{"formula": "Fe13Si3", "sg": "Pm-3m", "xc": "r²SCAN", "average partial charge on iron by Bader partitioning [e]": 0.05, "average partial charge on silicon by Bader partitioning [e]": -0.23}
{"formula": "monoclinic C₇H₉BrCuN", "sg": "#15", "xc": "r2SCAN+rVV10", "average partial charge on nitrogen by Bader partitioning [e]": -1.33, "average partial charge on hydrogen by Bader partitioning [e]": 0.05, "average partial charge on copper by Bader partitioning [e]": 0.57, "average partial charge on carbon by Bader partitioning [e]": 0.13, "average partial charge on bromine by Bader partitioning [e]": -0.59}
{"formula": "monoclinic Ca₂GaIrO₆", "sg": "#14", "xc": "r²SCAN", "average partial charge on calcium by Bader partitioning [e]": 1.60, "average partial charge on gallium by Bader partitioning [e]": 2.03, "average partial charge on iridium by Bader partitioning [e]": 2.01, "average partial charge on oxygen by Bader partitioning [e]": -1.21}
{"formula": "monoclinic Sc₂Zr₃Ru₂", "sg": "#12", "xc": "r²SCAN", "average partial charge on scandium by Bader partitioning [e]": 1.33, "average partial charge on zirconium by Bader partitioning [e]": 0.77, "average partial charge on ruthenium by Bader partitioning [e]": -2.48}
{"formula": "triclinic C₉H₁₄O₃", "sg": "#2", "xc": "r2SCAN+rVV10", "average partial charge on carbon by Bader partitioning [e]": 0.15, "average partial charge on hydrogen by Bader partitioning [e]": 0.17, "average partial charge on oxygen by Bader partitioning [e]": -1.22}
{"formula": "tetragonal PdPt₉Ga₂", "sg": "#123", "xc": "r²SCAN", "average partial charge on palladium by Bader partitioning [e]": 0.18, "average partial charge on platinum by Bader partitioning [e]": -0.25, "average partial charge on gallium by Bader partitioning [e]": 1.03}
{"formula": "cubic Zn₃Cr₄PaO₁₂", "sg": "#204", "xc": "r2SCAN+U", "average partial charge on zinc by Bader partitioning [e]": 1.36, "average partial charge on chromium by Bader partitioning [e]": 1.93, "average partial charge on protactinium by Bader partitioning [e]": 2.91, "average partial charge on oxygen by Bader partitioning [e]": -1.23}
{"formula": "La2Ni3ZnP4", "sg": "P-4m2", "xc": "r²SCAN", "average partial charge on lanthanum by Bader partitioning [e]": 1.57, "average partial charge on nickel by Bader partitioning [e]": -0.06, "average partial charge on zinc by Bader partitioning [e]": 0.48, "average partial charge on phosphorus by Bader partitioning [e]": -0.86}
{"formula": "orthorhombic La₄PtAu₃", "sg": "#25", "xc": "r²SCAN", "average partial charge on lanthanum by Bader partitioning [e]": 1.50, "average partial charge on platinum by Bader partitioning [e]": -1.64, "average partial charge on gold by Bader partitioning [e]": -1.45}
{"formula": "AcMgIO6", "sg": "P312", "xc": "r²SCAN", "average partial charge on magnesium by Bader partitioning [e]": 1.76, "average partial charge on actinium by Bader partitioning [e]": 2.44, "average partial charge on iodine by Bader partitioning [e]": 3.67, "average partial charge on oxygen by Bader partitioning [e]": -1.31}
{"formula": "orthorhombic BaCaCuGe₂Si", "sg": "#69", "xc": "r²SCAN", "average partial charge on barium by Bader partitioning [e]": 1.22, "average partial charge on calcium by Bader partitioning [e]": 1.44, "average partial charge on copper by Bader partitioning [e]": -0.44, "average partial charge on germanium by Bader partitioning [e]": -0.85, "average partial charge on silicon by Bader partitioning [e]": -0.52}
{"formula": "monoclinic Na₅NpO₄", "sg": "#12", "xc": "r2SCAN+U", "average partial charge on sodium by Bader partitioning [e]": 0.76, "average partial charge on neptunium by Bader partitioning [e]": 2.37, "average partial charge on oxygen by Bader partitioning [e]": -1.46}
{"formula": "tetragonal Ca₂Pt₃AuZn₄", "sg": "#115", "xc": "r²SCAN", "average partial charge on calcium by Bader partitioning [e]": 1.46, "average partial charge on platinum by Bader partitioning [e]": -1.20, "average partial charge on gold by Bader partitioning [e]": -0.61, "average partial charge on zinc by Bader partitioning [e]": 0.32}
{"formula": "LaAgSe2", "sg": "Cc", "xc": "r2SCAN+rVV10", "average partial charge on silver by Bader partitioning [e]": 0.32, "average partial charge on lanthanum by Bader partitioning [e]": 1.84, "average partial charge on selenium by Bader partitioning [e]": -1.08}
{"formula": "tetragonal HfVGe", "sg": "#139", "xc": "r²SCAN", "average partial charge on hafnium by Bader partitioning [e]": 1.36, "average partial charge on vanadium by Bader partitioning [e]": 0.49, "average partial charge on germanium by Bader partitioning [e]": -1.85}
{"formula": "hexagonal Hf₃Pd₂Zn₃", "sg": "#189", "xc": "r²SCAN", "average partial charge on hafnium by Bader partitioning [e]": 1.61, "average partial charge on palladium by Bader partitioning [e]": -1.67, "average partial charge on zinc by Bader partitioning [e]": -0.50}